Crystal; Space group; Case; Functional; Remark; Result
AuAl2; Fm-3m; Os on Al's site; r²SCAN; not checked against measurements; dissolution energy of Os with elemental bulk Os and Al as reference states 3.07 eV
amorphous In-Ga-Zn-O (In:Ga:Zn = 2:1:2); -; O atom (neighbours Ga at 1.95 Å (which has 5 O), Zn at 1.96 Å (4 O), Zn at 2.00 Å (4 O), In at 2.10 Å (4 O)), defect-free, melt-quenched sample 7, broadened by 1 eV, energy scale aligned to the experimental peak of ZnO; r2SCAN with a full core hole; "such values missed their lab check; a learned potential made the glass"; "O K-edge absorption threshold (taken at a cross-section of 0.25 Mb) 532.21 eV; intensity-weighted mean energy of the O K-edge absorption (528–548 eV) 538.70 eV; position of the 1st of 2 absorption peaks at the O K edge 535.3 eV; O K-edge absorption peak energy (2nd of 2 peaks) 538.8 eV"
CuInP2S6-type monolayer of CuInP2Se6; -; under +2% biaxial strain, homogeneous polarization switching with fixed lattice constants; HSE06 on r2SCAN+rVV10 geometries; "not checked against measurements; not at this method's own saddle"; polarization switching barrier 155.46 meV per 10-atom cell
β-Si3N4; -; nitrogen-site carbon adjacent to silicon-site aluminum, global-minimum configuration found for each charge state; DD-r2SCAN; not checked against measurements; "defect relaxation volume for q = 0 5.3 Å3; formation energy sensitivity to equibiaxial tensile strain in the (001) plane for the defect with charge 0, ∂E_form/∂ε -315 meV/%; minimum ∂E_form/∂ε over orientations, uniaxial tension along [100] with lateral relaxation, charge state 0 -108 meV/%; highest slope of formation energy vs. tensile strain among defect orientations, uniaxial stress along [100], charge 0 -66 meV/%"
As vacancy complexed with H near the interface of coherently strained In0.5Ga0.5As on InP(001); -; 0.8 angstroms inside the In0.5Ga0.5As from interface 1; r²SCAN; "one site in one model; not checked against measurements"; binding energy with respect to free atomic hydrogen for a Fermi level at the In0.5Ga0.5As conduction-band edge (positive means favourable) 2.60 eV
orthorhombic ZrPbO3; -; lead-site lithium, at the 4g position with 4 O nearest neighbors at 2.50 Å on average; HSE; -; "d_min(Li–O), q = +3 1.99 angstrom; displacement of Li from the lattice site in charge state +3 0.75 angstrom; d_min(Li–O), q = -1 1.93 angstrom; displacement of Li from the lattice site in charge state -1 0.81 angstrom"
a 3-layer stack of α-In2Se3-type In2S3 (fourfold side up) in AcBbA BaCcB CbAaC stacking; -; sites lettered from the bottom, anions in capitals; optB86b-vdW; "not checked against measurements; rough, as the gap is nearly or fully closed; this method probably binds layers somewhat too strongly"; interlayer binding energy per unit area per interface 20.45 meV/Å²
bare Cu(111); -; N atom (bonded to 2 H and C, and to Cu of the surface) of intact adsorbed (3-aminopropyl)triethoxysilane, coverage 0.67 per nm²; r2SCAN ΔSCF on r2SCAN+rVV10 geometries; its lab check passed, but had no case like this; BE(N 1s) relative to the Fermi edge with single-line experimental calibration 399.72 eV
exchange reaction PtHCl(CO)2(g) + SiH4(g) → PtH2(CO)2(g) + SiH3Cl(g); -; -; ωB97X-D3(BJ); -; "molar entropy of the transition structure for elementary step 2 of 2 on the singlet PES relative to the separated reactants (298 K, 1 bar) -118.1 J/(mol K); ZPE(TS) − ΣZPE(separated reactants) for step 2 of 2 on the singlet path 0.7 kJ mol⁻¹"
[Pb(C3H3O4)(H2O)3]+ in water; -; "roughly square pyramidal, singlet, ligand bound by 2 carboxyl O, protonated at carboxyl O; ligand, in any protonation state: malonate"; B3LYP-D4/C-PCM with no outer waters; -; "distance from the most positive H to its bonded O atom 0.977 angstrom; zero-point energy correction 359.4 kJ mol⁻¹; coordination number of Pb 5"
amorphous In-Ga oxide (In:Ga = 2:1); -; "In atom (bonded to 5 O; 3.78 Å from the defect) at an O vacancy (charge 0; the missing O was bonded to 2 In and 1 Ga; nearest metals In at 1.7 Å, In at 1.9 Å, Ga at 2.0 Å, In at 3.6 Å and In at 3.8 Å)"; r²SCAN; "such values missed their lab check, which had only other elements; a learned potential made the glass"; "quadrupole coupling constant C_Q of ¹¹⁵In 284 MHz; electric field gradient asymmetry parameter 0.39"
aqueous cleavage of the Ge-Si bond of Ge(OH)-Si at a corner of a ten-atom cage cut from silicon and capped with H, as on a (111) face, with Si elsewhere (a cluster model of SiGe) by HF; -; 3 additional explicit water molecules, 1 M etchant, direct pathway without adduct formation; PBE0-D3(BJ)/SMD//B3LYP-D4; this method missed its lab check; "ΔG(separated reactants → reactant complex) at 25 °C 13.6 kJ mol⁻¹; G_rel of the TS (Ge–F formation + Ge–Si scission + 4 H transfers, 25 °C, zero at isolated reactants) 154.3 kJ mol⁻¹; Gibbs energy ΔG of the post-reactive complex relative to the reactants at infinite separation (25 °C) 28.5 kJ mol⁻¹"
amorphous In-Ga-Zn-O (In:Ga:Zn = 2:1:1); -; "O atom (neighbours In at 2.08 Å (which has 5 O), In at 2.10 Å (4 O), In at 2.27 Å (4 O), In at 2.30 Å (5 O); 2.69 Å from the defect) at an O vacancy (charge 0; the missing O was bonded to 3 In and 1 Zn; nearest metals Zn at 1.5 Å, In at 2.1 Å, In at 2.1 Å, In at 2.6 Å and In at 3.5 Å)"; r2SCAN with a full core hole; "such values missed their lab check; a learned potential made the glass; it may ionize in a larger cell"; "ΔE_onset (O K-edge XAS, relative to the same atom without the defect) -0.23 eV; ΔE_centroid (O K-edge XAS, relative to the same atom without the defect) -0.13 eV"
GaN; -; gallium-site vacancy adjacent to gallium-site aluminum, net spin moment: 2 μB for charge +1, 3 μB for charge 0, metastable defect configuration for charge +1; HISS; "may be a broken-symmetry spin state; the spin is unsure"; "configuration coordinate displacement ΔQ for the +1/0 transition 1.74 amu^½ Å; maximum displacement of any atom between the q = +1 and q = 0 geometries 0.14 angstrom"
hydrolysis of the Si-H bond of SiH(GeH3)(OH)-H (SiGe cluster model) in water; -; neat H₂O, associative path, 3 added explicit H₂O; B3LYP-D4/C-PCM; this method missed its lab check; free energy rise between the two structures that determine the ωB97M-V barrier (25 °C) 113.3 kJ mol⁻¹
ordinary bond between two Si atoms near the boundary between SiO2 and Si0.75Ge0.25(001) epitaxially strained to Si; -; 1.6 angstroms inside the Si0.75Ge0.25 from interface 1; r²SCAN; "one site in one model; one charge is only metastable; the same calculation in HSE06 missed its lab check"; "thermodynamic charge transition level ε(+2/+1) referenced to the Si0.75Ge0.25 valence band maximum -0.55 eV; thermodynamic charge transition level ε(+2/0) referenced to the Si0.75Ge0.25 valence band maximum -0.93 eV; thermodynamic charge transition level ε(+1/0) referenced to the Si0.75Ge0.25 valence band maximum -1.32 eV"